{"compound": "(0001) Al0.25Ga0.75N capped with Al2O3", "system": "Ga atom (bonded to 3 N at 1.87 Å; 2.4 Å from the defect's centre; 5.9 Å into the Al0.25Ga0.75N from the interface at the Ga face (0001) of Al0.25Ga0.75N) at an N vacancy (charge +3; 6.1 Å into the Al0.25Ga0.75N from the interface at the N face (000-1) of Al0.25Ga0.75N) in a stack", "method": "r2SCAN ΔSCF on HSE06 geometries", "remark": "atoms' shifts narrowly missed their lab check; one small model of the interface; the glass has partly ordered", "Ga 2p CLS vs. the same atom with the defect absent [eV]": 1.89}
{"compound": "amorphous InGaZnO4", "system": "Ga atom (neighbours O at 1.84, 1.90, 1.96, 2.00 and 2.07 Å; nearest metal Zn at 2.94 Å; 2.48 Å from the defect) at interstitial H (charge +1; as a hydroxyl; nearest metals Ga at 2.5 Å, Zn at 2.6 Å, Zn at 2.7 Å, In at 2.7 Å and Zn at 3.1 Å)", "method": "LAK ΔSCF on r2SCAN geometries", "remark": "not checked against measurements; a learned potential made the glass; without the cell's charged background, about 0.2 eV higher per unit of positive charge", "Ga 2p core-level shift (CLS) from the mean Ga binding energy in the pristine film [eV]": 0.18}
{"compound": "a-In–Ga–Zn–O with cation ratio In:Ga:Zn = 1:3:6", "system": "Ga atom (neighbours O at 1.83, 1.83 and 1.86 Å; H at 1.63 Å; nearest metal Zn at 3.02 Å; 1.63 Å from the defect) at an O vacancy holding one H (charge +1; as H on metal; the missing O was bonded to 1 Ga and 2 Zn; nearest metals Ga at 1.8 Å, Zn at 1.9 Å, Zn at 2.3 Å, Zn at 2.6 Å and Ga at 3.3 Å)", "method": "HSE06 ΔSCF on r2SCAN geometries", "remark": "not checked against measurements; a learned potential made the glass; without the cell's charged background, about 0.2 eV higher per unit of positive charge", "Ga 2p core-level shift (CLS) from the mean Ga binding energy in the pristine film [eV]": 0.47}
{"compound": "non-crystalline Ga2O3", "system": "Ga atom (with a share of the trapped electrons; neighbours O at 1.88, 1.90 and 1.91 Å; nearest metal Ga at 2.49 Å; 3.48 Å from the defect) at interstitial H (charge -1; as a hydroxyl; nearest metals Ga at 2.6 Å, Ga at 2.6 Å, Ga at 2.8 Å, Ga at 2.8 Å and Ga at 2.9 Å)", "method": "r2SCAN ΔSCF", "remark": "not checked against measurements; a learned potential made the glass; metals trap two of the electrons, and in HSE06 such forms are almost never as stable as charge +1; without the cell's charged background, about 0.2 eV higher per unit of positive charge", "Ga 2p core-level shift (CLS) from the mean Ga binding energy in the pristine film [eV]": -0.88}